Q: What does HSE06 give for CaAuIn2 (Cmcm) (r2SCAN structure, axes a < c < b)?
A: The product ρλ of resistivity and mean free path (constant mean free path, along a) is 17.0 ×10⁻¹⁶ Ω m², the product ρλ of resistivity and mean free path (constant mean free path, along b) is 23.3 ×10⁻¹⁶ Ω m², the product ρλ of resistivity and mean free path (constant mean free path, along c) is 21.8 ×10⁻¹⁶ Ω m² and the product ρλ of resistivity and mean free path (constant mean free path, from the conductivity's mean over directions) is 20.3 ×10⁻¹⁶ Ω m².

Task: estimate the transition-state theory on r²SCAN+rVV10 result for the reaction [C5H9O2]* + MoO2Cl2 → Cl* + [C5H9O2]MoO2Cl* at a full inhibitor layer of pivalic acid (bound by tBuCOOH → C5H9O2* + ½ H2; 3.9 per nm²) on pristine (100) surface of TiN (A = 1.78 nm², P = 10 Pa) (remark: not checked against measurements; from a constrained structure, not a true saddle; its electronic state is in doubt; the adsorbed precursor is ionized, so this holds only at about one per cell; the final products' energy is unknown; the reference layer relaxed to a lower form; with estimated vibrations).
Answer: log10 of the net rate per site in s⁻¹, ignoring competing reactions (250 °C) -26.4, log10 of the net rate per site in s⁻¹, ignoring competing reactions (400 °C) -21.0 and log10 of the net rate per site in s⁻¹, ignoring competing reactions (550 °C) -17.5

Task: estimate the r²SCAN+rVV10//rev-vdW-DF2 result for zinc-blende AlP (F-43m) (remark: not checked against measurements; has imaginary modes).
Answer: formation energy (from solid Al and black phosphorus) -0.73 eV per atom

Task: estimate the PBEsol + Boltzmann transport with a constant mean free path result for orthorhombic CaGe2Li (Pnma, No. 62) (relaxed using the r2SCAN functional, b the shortest axis and c the longest) (remark: the same calculation in r2SCAN missed its lab check; so anisotropic that a polycrystal's value can lie far from the mean).
Answer: apparent carrier density from the size of the mean Hall coefficient at 295 K 0.879 ×10²² cm⁻³ and Hall mobility at 295 K per nm of mean free path 2.49 cm²/(V s)

Task: estimate the transition-state theory on rev-vdW-DF2//r²SCAN+rVV10 result for the reaction MoCl5 → MoCl4* + Cl* at a full inhibitor layer of butanethiol (bound by BuSH + OH* → C4H9S* + H2O; 2.7 per nm²) on a-TiO2 with an OH site density of 4.1 sites/nm² (A = 1.46 nm², P = 10 Pa) (remark: not checked against measurements; from a constrained structure, not a true saddle; one patch of a glass that a learned potential made; the product can fall back, so it assumes a further step that takes 1 s; with estimated vibrations).
Answer: log10 of the net rate per site in s⁻¹, ignoring competing reactions (250 °C) -7.5, log10 of the net rate per site in s⁻¹, ignoring competing reactions (400 °C) -9.0 and log10 of the net rate per site in s⁻¹, ignoring competing reactions (550 °C) -9.9

Task: estimate the r²SCAN+rVV10 result for MoCl5 adsorbed on a full inhibitor layer of 1,3-diisopropylimidazol-2-ylidene (bound by IiPr + H* → C9H17N2*; 0.7 per nm²) on a-SiO2 with an OH site density of 4.1 sites/nm² (surface cell area 1.45 nm²) (remark: one patch of a glass that a learned potential made; the slab has a lower form).
Answer: shortest distance from the molecule's Cl to the surface's H 2.10 Å, shortest distance from the molecule's Mo to the surface's O 1.87 Å, height of the precursor's Mo above the undisturbed layer's top heavy atom -0.4 Å and net Bader charge of the adsorbed molecule -0.34 e

Q: What does rev-vdW-DF2 give for BH3 adsorbed on Mo(110) precovered with 6.2 Br per nm² (1.12 nm² cell)?
A: The net Bader charge on the adsorbate is -0.66 e, the work function change on adsorption is 0.09 eV and the highest harmonic wavenumber of the adsorbate is 2497 cm-1.

Q: What does TASK give for an O vacancy with added N near the interface of amorphous SiO2 on amorphous InGaZnO4 (model 2) (6.6 Å into the amorphous InGaZnO4 from interface 1) (remark: one site in one model; a metastable level in HSE06; the glass itself may hold the carrier; includes a wider rearrangement of the stack; an unsure charge correction; the same calculation in HSE06 missed its lab check)?
A: The transition level above valence band of amorphous InGaZnO4 (+3/+2) is 0.96 eV.

Q: What does PBEsol ΔSCF on HSE06 geometries give for a Ga atom (bonded to 3 N at 1.89 to 2.00 Å and 1 O at 2.01 Å; 2.2 Å from the defect's centre; 0.4 Å into the GaN from the interface at the N face (000-1) of GaN) at interstitial H (charge +1; 2.5 Å into the GaN from the interface at the N face (000-1) of GaN) in a stack of SiO2 on the polar faces of GaN (remark: atoms' shifts narrowly missed their lab check; one small model of the interface)?
A: The core-level Ga 2p binding-energy shift (relative to the same atom without the defect) is 1.01 eV, the initial-state part of the Ga 2p shift (relative to the same atom without the defect) is 0.94 eV and the final-state (screening) part of the Ga 2p shift (relative to the same atom without the defect) is 0.07 eV.

Task: estimate the r²SCAN result for a Hf atom (bonded to 6 O at 2.00 to 2.23 Å; 3.0 Å into the monoclinic HfO2(010) from the electrode's outer plane) in a stack of monoclinic HfO2(010) between Pt(111) electrodes (remark: one small model of the interface).
Answer: Bader charge of Hf (ground state) 2.68 e and gain of electrons on the atom with a core hole (in the bands within about 1 eV of the Fermi level) 0.15

Q: What does PBEsol with a finer k-mesh on r²SCAN+rVV10 geometries give for a shorted metal/Al0.86Sc0.14N/metal structure ((0001)-oriented wurtzite film, Ru(0001) electrodes) (film thickness 8 cation layers, ordered zigzag chains of the minor cation, hcp Ru constrained to the film's in-plane lattice, abrupt junctions, one domain) (remark: the same calculation in r2SCAN+rVV10 missed its lab check; includes any change in the interface's bonding)?
A: The change in the electron barrier on polarization switching (pointing away from the electrode minus toward it) is -0.31 eV.

Task: estimate the r²SCAN+rVV10 result for a free-standing (110) film of 7 cation layers cut from zinc blende (F-43m) AlN (indices in the a, b, c = 4.4, 4.4, 4.4 Å setting, adsorbate-free) (remark: not checked against measurements).
Answer: surface stress along the cell's 3.08 Å edge (positive if tensile) -1.91 N/m, surface stress perpendicular to the cell's 3.08 Å edge (positive if tensile) 0.10 N/m and magnitude of the shear surface stress along the cell's 3.08 Å edge 0.01 N/m

Task: estimate the LAK on r²SCAN geometries result for an O atom (neighbours In at 2.08 Å (which has 3 O), In at 2.16 Å (5 O), In at 2.18 Å (5 O), In at 2.60 Å (6 O); 2.26 Å from the defect) at an O vacancy (charge +1; the missing O was bonded to 3 In; nearest metals In at 1.7 Å, In at 2.1 Å, In at 2.7 Å, In at 3.0 Å and In at 3.5 Å) in amorphous 10:1:1 indium-gallium-zinc oxide (remark: not checked against measurements; a learned potential made the glass; the structure isn't a minimum in HSE06; this form is never the stable one in HSE06).
Answer: isotropic ¹⁷O hyperfine coupling -39.0 MHz, principal ¹⁷O hyperfine value (smallest in size) -23.9 MHz, principal ¹⁷O hyperfine value (middle in size) -24.6 MHz and principal ¹⁷O hyperfine value (largest in size) -68.4 MHz

Task: estimate the detailed balance with unit sticking on optB88-vdW//rev-vdW-DF2 result for Al(iPr-amd)(C2H5)2 adsorbed on Al/Co-terminated CoAl(110) (iPr-amd: N,N'-diisopropylacetamidinate) (remark: the same calculation in rev-vdW-DF2 missed its lab check on binding energies; some starts fell apart, so it may be short-lived).
Answer: log10 of the desorption rate constant in s⁻¹ (200 °C) 5.8, log10 of the desorption rate constant in s⁻¹ (300 °C) 8.5 and log10 of the desorption rate constant in s⁻¹ (400 °C) 10.4

Q: What does RPBE on r²SCAN geometries give for slip by 1/3[-12-10] on the (10-10) plane in hexagonal Ti (titanium) (P63/mmc, No. 194) (3% out-of-plane compression, with work against the resulting constant stress counted in the energy) (remark: not checked against measurements)?
A: The unstable stacking fault energy (relaxed only along the normal) is 398 mJ/m².

Q: What does rev-vdW-DF2 give for PF adsorbed on Co(0001) (remark: this method missed its lab check)?
A: The formation energy (against HF(g), PH3(g) and H2(g)) is -1.92 eV.

Task: estimate the rev-vdW-DF2 result for Ir self-diffusion in bulk Ir (remark: the same calculation in r2SCAN missed its lab check).
Answer: activation energy including any defect formation 4.38 eV

Task: estimate the ωB97M-V/C-PCM//B3LYP-D4 result for Ge–H bond scission by OH⁻(aq) in the GeH(GeH3)2-H cluster model of germanium (microsolvated by 6 additional H2O, c(etchant) = 1 mol/L, direct path without an adduct) (remark: this method missed its lab check).
Answer: Gibbs energy of the reactant complex relative to the separated reactants (25 °C) 49.0 kJ/mol, Gibbs energy of the intermediate relative to the separated reactants (with the bond broken and a new group on the center, 25 °C) 115.1 kJ/mol, Gibbs energy of the second transition state relative to the separated reactants (H transfer, 25 °C) 117.1 kJ/mol and Gibbs energy of the product complex relative to the separated reactants (25 °C) 25.6 kJ/mol

Q: What does RPBE on rescaled r²SCAN geometries give for interstitial P in CuAl2 (I4/mcm) (under 1 bar of P2, if no compound forms) (remark: not checked against measurements)?
A: The log10 of the solubility in P atoms per host atom (100 °C) is -7.6, the log10 of the solubility in P atoms per host atom (400 °C) is -6.2 and the log10 of the solubility in P atoms per host atom (800 °C) is -5.4.

Q: What does ωB97M(2) with measured sublimation enthalpies give for the reaction Rh(acac)3(g) + 15/2 H2(g) → Rh(s) + 6 CO(g) + 9 CH4(g) (acac: acetylacetonate) (remark: the same calculation in ωB97M-V missed its lab check)?
A: The reaction enthalpy at 298 K is -2.73 eV.

Q: What does rev-vdW-DF2//r²SCAN+rVV10 give for the reaction Hf(CH3CN)* + CH3CN(g) → Hf(CH3CN)2* at a top Hf atom (originally bonded to already come out onto the surface, 6.3 Å from its site, and has 6 F) on fluorinated monoclinic HfO2(-111), with 18.3 F per nm² (in a rebuilt form of the surface, 1.31 nm² cell) (remark: not checked against measurements; the surface has many rebuilt forms, and lower ones may exist; the surface is metastable, as it has a lower form)?
A: The reaction energy of the ligand's uptake is -1.53 eV.

Task: estimate the ωB97M(2)//PBE0-D3(BJ) result for the gas-phase reaction Ti(N(CH3)2)2Cl2 → Ti(CH3NCH2)(N(CH3)2)Cl2 + H (remark: not checked against measurements).
Answer: reaction enthalpy at 298 K 342.3 kJ/mol

Task: estimate the optB88-vdW//rev-vdW-DF2 result for dissociation of cyclic CH(SiCl3)CHCHCHCH* into (Cp)* + SiCl3* on Si-terminated NiSi2(111) (remark: the same calculation in rev-vdW-DF2 missed its lab check).
Answer: activation barrier from the adsorbed reactant 1.43 eV and energy of the transition state relative to the gas-phase reactant -0.14 eV

Task: estimate the r²SCAN result for an In atom (bonded to 5 O; 3.83 Å from the defect) at an O vacancy holding one H (charge +1; as H on metal; the missing O was bonded to 1 In and 2 Zn; nearest metals Zn at 1.9 Å, In at 2.0 Å, Zn at 2.0 Å, In at 3.2 Å and Zn at 3.3 Å) in In-Zn-O in the amorphous phase (In:Zn at. ratio 1:2) (remark: such values missed their lab check, which had only other elements; a learned potential made the glass).
Answer: quadrupole coupling C_Q of ¹¹⁵In -194 MHz and field-gradient asymmetry η 0.77

Q: What does r²SCAN give for hydrogen in an interstitial position in cubic boron arsenide (F-43m, No. 216) (q = -1)?
A: The distance from H to As (the 4th to 6th nearest As) is 2.51 Å and the stretching force constant between H and As (the 4th to 6th nearest As) is 0.7 eV/Å².

Task: estimate the LDA result for layered hexagonal (held flat) GaN with Gd on 33.3% of the cation sites (stress-free, one quasi-random Ga32Gd16N48 cell) (remark: not checked against measurements).
Answer: lattice constant a 3.526 Å and lattice constant c 4.804 Å

Q: What does HSE06 give for CsCl-type AgY (DFT-r2SCAN optimised crystal structure)?
A: The mean Fermi velocity is 7.57 ×10⁵ m/s.

Task: estimate the transition-state theory on ωB97M-V//r²SCAN+rVV10 result for the reaction SiHCl3(g) + H* → SiHCl2* + HCl(g) (exchange with a surface group; the two bonds swap partners) at a surface Ge atom next to Ge on hydrogen-passivated silicon (001) surface with 2×1 periodicity (2.36 nm² supercell) (remark: not checked against measurements).
Answer: log10 of the rate of crossing the barrier in s⁻¹ (from the gas at 1 Torr, per free site, 400 °C) -10.3, log10 of the rate of crossing the barrier in s⁻¹ (from the gas at 1 Torr, per free site, 600 °C) -7.4, log10 of the rate of crossing the barrier in s⁻¹ (from the gas at 1 Torr, per free site, 800 °C) -5.5, log10 of the rate of crossing the barrier in s⁻¹ (from the gas at 1 Torr, per free site, 1000 °C) -4.2, log10 of the rate constant of crossing the barrier in s⁻¹ (from the adsorbed state, 400 °C) -1.9 and log10 of the rate constant of crossing the barrier in s⁻¹ (from the adsorbed state, 600 °C) 1.5

Task: estimate the r²SCAN+rVV10 result for SiMeCl3 adsorbed on bare Si(100), with buckled dimers (p(2×2)) (coverage 0.85 per nm², intact) (remark: at best metastable, as a reacted form is lower in r2SCAN+rVV10).
Answer: deformation energy of the surface 0.01 eV, deformation energy of the adsorbate 0.01 eV, interaction energy of the deformed adsorbate and surface -0.50 eV and nonlocal dispersion term of the adsorption energy -0.31 eV

Q: What does r²SCAN+rVV10 give for the reaction H(g) + F* → HF(g) (abstraction by a radical) at a surface C atom on otherwise H-covered 4H-SiC(000-1) (a neighbouring C bears H, 0.98 nm² cell)?
A: The zero-point correction to the activation barrier (from the adsorbed state) is -0.02 eV, the zero-point correction to the transition-state energy (relative to the separated reactants) is 0.01 eV, the zero-point correction to the adsorption energy before reaction is 0.03 eV and the zero-point correction to the reaction energy (from the separated reactants to the separated products) is 0.18 eV.

Task: estimate the LAK + Boltzmann transport with a constant relaxation time result for 1T-nickel ditelluride (P-3m1, No. 164) (DFT-r2SCAN optimised crystal structure) (remark: the same calculation in r2SCAN missed its lab check on Hall coefficients for a constant mean free path; without dispersion, so weakly bound layers or chains may lie too far apart; a component's sign depends on the scattering that is assumed).
Answer: ordinary weak-field Hall coefficient at 295 K (negative if electron-like) (field along a) -1.35 ×10⁻¹⁰ m³/C, ordinary weak-field Hall coefficient at 295 K (negative if electron-like) (field along c) -2.42 ×10⁻¹⁰ m³/C and ordinary weak-field Hall coefficient at 295 K (negative if electron-like) (averaged over directions) -1.71 ×10⁻¹⁰ m³/C

Q: What does CCSD(T)//ωB97X-D3(BJ) give for the gas-phase dissociative ionization e⁻ + GeFI2 → GeI2⁺ + F + 2 e⁻ (remark: not checked against measurements)?
A: The thermochemical threshold energy at 0 K is 12.38 eV.